First-principles data

With PET-OMat-S (machine-learned potential), we obtain for V3Mo2 in R-3m, #166 (+3% axial strain along [11-20] at fixed cross-section) an energy relative to the unstrained cell of 10.06 meV/atom and a uniaxial stress, positive in tension of 7.255 GPa.
Calculations on Zr3MoRu2Si3 in Amm2, #38 (uniaxial strain ε = -1.5% along [001]) with PBEsol yield an energy relative to the unstrained cell of 3.282 meV/atom and a uniaxial stress, positive in tension of -4.208 GPa.
With PET-OMat-S (machine-learned potential), we obtain for Mn3Co5 in Pmm2, #25 (under biaxial strain of +4.5% in the (001) plane) an energy relative to the unstrained cell of 31.30 meV/atom and a mean in-plane stress, positive in tension of 11.74 GPa.
With PET-OMAD-S (machine-learned potential), we obtain for wolframite-type GaTaO4 in P2/c (+2% biaxial strain in the (010) plane, other dimensions held) an energy relative to the unstrained cell of 12.19 meV/atom and a mean in-plane stress, positive in tension of 8.814 GPa.